Simulation summary

At the transition-state theory on r²SCAN+rVV10 level, the reaction Si-O + NH3 → Si-NH2 + H-O of one molecule with one Si-O bond in BPSG oxide with atomic ratios B/Si = 3/14 and P/Si = 2/14 (simulation cell Si28B6P4O75) (scission of a representative 1.61 Å bond, with 4 O around the attacked silicon and 2 Si subtending 150° at the leaving oxygen) (remark: not checked against measurements; the glass is a bond-switching model; other bonds change too; may be several orders of magnitude too high; includes the molecule's move from another atom, where it may react more easily; no tunnelling or back reaction) shows a log10(k/s⁻¹) at 25 °C, with the molecule already next to the bond of -22.2.